compound	system	method	remark	activation barrier from the adsorbed reactant [eV]
cleavage of (CH3)2NNH2* into CH3N(CH2)NH2* and H* on the (111) face of rhodium predosed with 2.5 Me-amd per square nanometre	1.57 nm² cell, Me-amd: N,N'-dimethylacetamidinate	r²SCAN+rVV10//rev-vdW-DF2	the same calculation in rev-vdW-DF2 missed its lab check on clean surfaces' barriers; the slab's lower magnetic state isn't used	0.65